First-principles data

Within OFR2, Au3Rb2CsSb2 [#166] (constrained to the CsK2Au3Sb2 lattice) is found to have a median energy of the optical transitions of 2.972 eV.

GaZnMn2 [#123] was studied in MS-B86bl, where its net magnetic moment equals 1.39 μB per atom.

Within DFT (r2SCAN), Sn3La4 [#148] is found to have a bulk modulus of 29 GPa.

Within MS2, GaCuBe2Te4 [#121] is found to have a theoretical smallest direct gap of 1.678 eV.

HfAg2SO6 [#225] was studied in HLE17, where its theoretical band gap equals 2.63 eV.

LaPdAuSn2 [P4/nmm] (+0.75% uniaxial strain along [110]) was studied in DFT (r2SCAN), where its volume equals 23.5 Å³ per atom.

Within r2SCAN+SOC, ZnTa2C [#166] is found to have a formation energy of -0.45 eV per atom.

Within HSE06+D3, C10H14O4Pt [#2] (remark: doubtful) is found to have a hole mass (harmonic mean over directions) of 2.259 m_e.